Computed values

We ran r²SCAN on KCuF4 (space group P21/m) and found that its density is 3.47 g/cc, its formation energy ΔE_cp relative to the most competing phases is -18 meV per atom and its cohesive energy per atom is 3.58 eV per atom.

When ThCl₄ (thorium tetrachloride) (space group I4₁/amd) (no spin) is calculated with r2SCAN+rVV10, the density is 4.60 g/cc and the cohesive energy per atom is 4.89 eV per atom. As measured, ThCl4 (I41/amd) has a density of 4.59 g/cm³ (288 to 298 K) and a cohesive energy of 4.75 eV per atom (heats of formation).

When CsAgO (space group Cmcm) is calculated with r2SCAN+rVV10, the density is 5.63 g/cc, the formation energy ΔE_cp relative to the most competing phases is 94 meV per atom and the cohesive energy per atom is 3.06 eV per atom. Experiment gives CsAgO (KAgO type, I-4) a density of 5.26 g/cm³ (X-ray density).

When SrCaGa₃Al (space group P3m1) is calculated with r²SCAN, the density is 4.37 g/cc, the formation energy ΔE_cp relative to the most competing phases is 37 meV per atom and the density of states at the Fermi energy is 0.16 per eV per atom.

When CsPt₄Si₄ (space group I4/m) is calculated with r²SCAN, the density is 9.86 g/cc, the cohesive energy per atom is 5.26 eV per atom and the density of states at the Fermi energy is 0.231 per eV per atom.

When MnRuAs (space group P6̄2m) is calculated with GGA-PBE, the density is 8.64 g/cc, the formation energy ΔE_cp relative to the most competing phases is 23 meV per atom, the cohesive energy per atom is 4.72 eV per atom and the density of states at the Fermi energy is 0.43 per eV per atom.

We ran r²SCAN on V₄Ni₂N (space group Fd3̄m) and found that its density is 7.13 g/cc, its formation energy ΔE_cp relative to the most competing phases is -31 meV per atom and its cohesive energy per atom is 5.30 eV per atom.

We ran LAK on Na₂Be₄SiP₂ (space group I4/mmm) and found that its density is 2.20 g/cc and its formation energy ΔE_cp relative to the most competing phases is 130 meV per atom.

When Pd(NO₃)₂ (palladium(II) nitrate) (space group P2₁/c) is calculated with r2SCAN+rVV10, the density is 3.63 g/cc, the formation energy ΔE_cp relative to the most competing phases is -32 meV per atom and the cohesive energy per atom is 3.81 eV per atom.

When VOs (space group Pm3̄m) is calculated with r²SCAN, the density is 14.70 g/cc, the cohesive energy per atom is 6.72 eV per atom and the density of states at the Fermi energy is 0.77 per eV per atom.

We ran r²SCAN on Na₂O (sodium oxide) (space group Pnma) and found that its density is 2.16 g/cc, its formation energy ΔE_cp relative to the most competing phases is 88 meV per atom and its cohesive energy per atom is 2.93 eV per atom. As measured, Na2O (Fm-3m) has a cohesive energy of 879.04 kJ/mol (atomization enthalpy from thermochemical formation enthalpies). As measured, Na2O (fluorite, Fm-3m) has a density of 2.39 g/cm³ (X-ray).

We ran r²SCAN on NaGdSiS4 (space group Pnma) and found that its density is 3.30 g/cc, its formation energy ΔE_cp relative to the most competing phases is 27 meV per atom and its cohesive energy per atom is 4.61 eV per atom.

We ran r²SCAN on CaNi₂Pb (space group P4mm) and found that its density is 7.61 g/cc, its formation energy ΔE_cp relative to the most competing phases is 135 meV per atom, its cohesive energy per atom is 3.75 eV per atom and its density of states at the Fermi energy is 0.58 per eV per atom.

We ran r2SCAN+rVV10 on Fe₂VBr₆ (space group C2/m) and found that its density is 4.71 g/cc and its cohesive energy per atom is 3.52 eV per atom.

We ran r²SCAN on KLaZr₂S₆ (space group C2/m) and found that its density is 3.02 g/cc and its cohesive energy per atom is 5.34 eV per atom.

We ran r2SCAN+rVV10 on Ta₅VSe₃ (space group Pmmn) (no spin) and found that its density is 11.93 g/cc, its cohesive energy per atom is 6.60 eV per atom and its density of states at the Fermi energy is 0.62 per eV per atom.